Crystal & Symmetry & Case & Functional & Remark & Result \\
\hline
Au$_{7}$InGa$_{6}$O$_{14}$ & R$\bar{3}$ & temperature: 300, grain: 50 & Boltzmann equation in PET-MAD, on a structure that the potential relaxed and DFT didn't & - & Γ$_{4ph}$/Γ$_{total}$ of heat-carrying modes (300 K, BTE, ML potential) 10.2 %; mean free path above which phonons carry half of the heat at room temperature (Boltzmann transport, machine-learned potential) 65.5 nm; lattice thermal conductivity along the a axis at room temperature from the Boltzmann transport equation with a machine learning interatomic potential 8.98 W/m-K; phononic thermal conductivity κ$_{ph}$ parallel to the crystallographic b axis at room temperature from the BTE with a machine learning potential (MLP) 8.98 W/m-K; lattice thermal conductivity along the c axis at room temperature (BTE, MLIP) 15.50 W/m-K; direction-averaged κ$_{L}$ for 50 nm grains at room temperature from the phonon BTE with an MLIP 5.51 W/m-K \\
Fe8Co3Ni & P4/mmm & - & DFT (r2SCAN) & - & bulk modulus B$_{0}$ 198 GPa \\
As2Te2S & R-3m & - & r²SCAN+D4 & - & ρ$_{calc}$ 5.63 g/cm^3; decomposition energy (negative if stable) 35 meV atom⁻¹ \\
LuCdF$_{5}$ & Cc & - & PBE0 & without LO-TO splitting & maximum zone-center phonon frequency (no LO-TO splitting) 522 cm-1 \\